First-principles data

- the reaction hfac* → CHC(CF3)O* + CF3CO* on Ir(111), hfac: hexafluoroacetylacetonate: harmonic transition-state theory on optB88-vdW//rev-vdW-DF2 (remark: the same calculation in rev-vdW-DF2 missed its lab check on barriers) log₁₀ of the forward rate constant k_f (s⁻¹) at 200 °C 9.4, log₁₀ of the forward rate constant k_f (s⁻¹) at 300 °C 10.1, log₁₀ of the forward rate constant k_f (s⁻¹) at 400 °C 10.6, log₁₀(k_−1/s⁻¹), reverse step, per site with θ = 1 for each reacting adsorbate, T = 300 °C 5.7
- reaction cyclo[CCCHCHCHCH]* → CHCHCHCHCC* on Si-terminated tetragonal WSi2(112): harmonic transition-state theory on RPBE//rev-vdW-DF2 (remark: the surface itself rearranges) log₁₀ of the forward rate constant k_f (s⁻¹) at 200 °C -7.1, log₁₀ of the forward rate constant k_f (s⁻¹) at 300 °C -3.6, log₁₀ of the forward rate constant k_f (s⁻¹) at 400 °C -1.2, 300 °C reverse rate constant, log10(k/s⁻¹) 5.0
- O atom transfer from adsorbed CH3C(O)CHC(C)O to the Si-terminated CoSi2(111) surface, leaving CH3C(O)CHCC*: harmonic transition-state theory on RPBE//rev-vdW-DF2 (remark: the surface itself rearranges) log₁₀ of the forward rate constant k_f (s⁻¹) at 200 °C 3.8, log₁₀ of the forward rate constant k_f (s⁻¹) at 300 °C 5.4, log₁₀ of the forward rate constant k_f (s⁻¹) at 400 °C 6.5, log₁₀(k_−1/s⁻¹), reverse step, per site with θ = 1 for each reacting adsorbate, T = 300 °C 7.6
- reaction Ru(acac)3* → Ru(acac)2* + acac* on Ru(0001) precovered with 1.3 acac per nm², 1.59 nm² cell, acac: acetylacetonate: harmonic transition-state theory on r2SCAN+rVV10//rev-vdW-DF2 (remark: the same calculation in rev-vdW-DF2 missed its lab check on clean surfaces' barriers; the barrier may be too high, as the path starts above the reactants' lowest state; DFT didn't follow the whole path; may be too fast, as any rise to the separated fragments isn't counted) log₁₀ of the forward rate constant k_f (s⁻¹) at 200 °C 3.5, log₁₀ of the forward rate constant k_f (s⁻¹) at 300 °C 5.2, log₁₀ of the forward rate constant k_f (s⁻¹) at 400 °C 6.4
- reaction H2* + F* → HF* + H* on Mo/N-terminated β-Mo2N(001): harmonic transition-state theory on RPBE//rev-vdW-DF2 log₁₀(k_1/s⁻¹), forward step, per site with θ = 1 for each adsorbed reactant, T = 200 °C 1.3, log₁₀(k_1/s⁻¹), forward step, per site with θ = 1 for each adsorbed reactant, T = 300 °C 3.5, log₁₀(k_1/s⁻¹), forward step, per site with θ = 1 for each adsorbed reactant, T = 400 °C 5.1, log₁₀(k_−1/s⁻¹), reverse step, per site with θ = 1 for each reacting adsorbate, T = 300 °C 11.9
- the reaction MoOCl4* → MoOCl3* + Cl* on Mo(110) precovered with 5.3 Cl per nm², 1.12 nm² cell: harmonic transition-state theory on rev-vdW-DF2 (remark: this method missed its lab check on clean surfaces' barriers; the layer rearranges into a higher form than its reference, and a lower one may exist; it may split as it lands) log₁₀ of the forward rate constant k_f (s⁻¹) at 200 °C 9.3, log₁₀ of the forward rate constant k_f (s⁻¹) at 300 °C 9.9, log₁₀ of the forward rate constant k_f (s⁻¹) at 400 °C 10.4, log₁₀(k_−1/s⁻¹), reverse step, per site with θ = 1 for each reacting adsorbate, T = 300 °C 5.0
- the reaction Al(CH3)2BrCl* + TaBr4* → Ta(CH3)Br4* + Al(CH3)BrCl* on Al-terminated Al3Ta(110): harmonic transition-state theory on r2SCAN+rVV10//rev-vdW-DF2 (remark: the same calculation in rev-vdW-DF2 missed its lab check on barriers; only an estimate, as no saddle converged) log₁₀(k_1/s⁻¹), forward step, per site with θ = 1 for each adsorbed reactant, T = 200 °C -8.2, log₁₀(k_1/s⁻¹), forward step, per site with θ = 1 for each adsorbed reactant, T = 300 °C -4.6, log₁₀(k_1/s⁻¹), forward step, per site with θ = 1 for each adsorbed reactant, T = 400 °C -2.2, log₁₀(k_−1/s⁻¹), reverse step, per site with θ = 1 for each reacting adsorbate, T = 300 °C -1.9
- the reaction SiCl3I* → SiCl2I* + Cl* on Si-terminated Mo3Si(110): harmonic transition-state theory on optB88-vdW//rev-vdW-DF2 (remark: the same calculation in rev-vdW-DF2 missed its lab check on barriers; an adsorbed state has a lower form, perhaps behind a barrier; DFT didn't follow the whole path) log₁₀ of the forward rate constant k_f (s⁻¹) at 200 °C 11.2, log₁₀ of the forward rate constant k_f (s⁻¹) at 300 °C 11.4, log₁₀ of the forward rate constant k_f (s⁻¹) at 400 °C 11.6